Compound & System & Theory & Remark & Energy of the initial state relative to the neutral passivated site alone and HF in the gas [eV] & Energy of the transition state relative to the neutral passivated site alone and HF in the gas [eV] & Energy of the final state relative to the neutral passivated site alone and HF in the gas [eV] & Reaction energy from separated reactants to separated products [eV] \\
\hline
As_2O≡Ga• near Al$_2$O$_3$ on cation-terminated In$_{0.5}$Ga$_{0.5}$As(001) & 0.5 Å into the In0.5Ga0.5As from interface 1, the upper cation-terminated (001) face of In0.5Ga0.5As against Al2O3, total charge 0, reaction: Ga-H + HF → Ga-F + H2 & HSE06 & one path at one site in one model; not checked against measurements & -0.19 & 0.28 & -0.67 & -0.76 \\
a Si dangling bond (backed by two Si and one O) near the interface of HfO2 on Si(001) & 0.6 Å into the Si from interface 2, the lower (001) face of Si against HfO2, total charge 0, reaction: Si-H + HF → Si-F + H2 & RPBE & one path at one site in one model; not checked against measurements & 0.58 & 1.48 & -0.69 & -1.07 \\
near-interface Si dangling bond backed by three N, Si$_3$N$_4$ on the polar faces of Al$_{0.25}$Ga$_{0.75}$N & 1.0 Å into the amorphous Si3N4 from interface 2, the N face, (000-1), of Al0.25Ga0.75N against Si3N4, total charge 0, reaction: Si-H + HF → Si-F + H2 & r²SCAN & one path at one site in one model; not checked against measurements & -0.50 & 1.38 & -0.37 & -1.46 \\